rhombohedral PbCdSe2 (No. 166) (+1% uniaxial strain along [0001]) was studied in r2SCAN, where its lowest optical-branch frequency at the BZ center (negative for an imaginary mode) equals 53.89 cm^-1.